Hf$_3$Nb$_2$O$_{10}$ [I4/mmm], biaxially strained by -1.2% in the (001) plane; r²SCAN; energy relative to the unstrained cell: 6.835 meV/atom; mean in-plane stress, positive in tension: -8.110 GPa